Task: estimate the the Bethe-Salpeter equation for an X-ray absorption spectrum (on r²SCAN's bands) result for Nd2HgO4 (C2/m) (remark: at one of O's 4 sites).
Answer: O K-edge XANES first-peak cross section (BSE) 1.65 Mb

Q: What does HSE06 hybrid DFT give for Cu₂MoO₅ (C2/m) (remark: with a line 85% as strong at 789 cm⁻¹)?
A: The ν (strongest IR line, HSE06) is 917 cm⁻¹.

Q: What does DFT (PBEsol) give for the (210) face of A15 Mo₃Ir?
A: The work function φ is 4.58 eV.

Q: What does strained cells' stresses (r²SCAN+rVV10) give for Ca3PN (Pm-3m)?
A: The longitudinal modulus C_L as entered in AMSET is 149 GPa.

Q: What does r²SCAN, from the optical spectrum give for Tb₂Cr₂C₃ (C2/m)?
A: The intraband plasma energy ħω_p is 2.12 eV.

Q: What does r2SCAN meta-GGA give for kyawthuite (bismuth antimonate) (C2/c)?
A: The ε_∞ (r2SCAN) is 5.00.

Q: What does r²SCAN+rVV10 give for Cu₂TiTe₃ (C2/m)?
A: The net magnetization is 0.00 Bohr magnetons per atom.

Task: estimate the r²SCAN+rVV10 result for the (112̄4) face of CaPtP (P6₃/mmc).
Answer: surface energy γ 1.23 J/m2

Q: What does HSE06 hybrid DFT give for ordered CuGaTe₁.₅Se₀.₅ (C2)?
A: The calculated energy band gap is 1.30 eV.

Q: What does r2SCAN meta-GGA give for fcc cobalt metal (nonmagnetic calculation)?
A: The formation energy per atom is 0.50 eV per atom.
Experimentally, Co (β, fcc, Fm-3m) has a formation enthalpy of 0.11 kcal/mol (298 K, relative to α hexagonal Co).

Q: What does r2SCAN meta-GGA give for the (010) face of Ba₂Ta₂O₇ (Cmcm)?
A: The surface energy γ is 0.38 J/m2.

Task: estimate the r2SCAN meta-GGA result for V₂Mn₃Ga (Cmmm).
Answer: formation energy per atom -0.28 eV per atom